Computed values

* interstitial Sc in p-OSG (SiCOH), CH3/Si = 2/3, q = +1, midgap Fermi level, mean over the most stable site in each supercell: r2SCAN+rVV10 on r2SCAN geometries (remark: not checked against measurements; the glass is a bond-switching model) formation energy in the Sc-rich limit (bulk Sc reference) -0.56 eV, solution energy relative to a free Sc atom -4.76 eV
* amorphous TiSi2O6, one NO molecule, at one cell's lowest site, centred 2.93 Å from the nearest atom of the undisturbed glass, closest contact N to Ti 2.46 Å: r2SCAN+rVV10 (remark: not checked against measurements; a learned potential made the glass; the search can miss sites where the gas takes an electron or reacts) insertion energy (from the gas phase, negative when bound) -0.56 eV, ZPE term in the dissolution energy 0.04 eV
* trigonal tantalum hemicarbide (Ta2C) (P-3m1, #164), Ti_i center: RPBE on r2SCAN geometries (remark: not checked against measurements; a lower, disordered structure isn't counted) Ti defect formation energy (reference: elemental bulk Ti) 6.75 eV
* tetragonal iridium oxide (IrO2) (P42/mnm, #136), Mo_i center: DFT-r2SCAN (remark: not checked against measurements) Mo defect formation energy (reference: elemental bulk Mo) 2.06 eV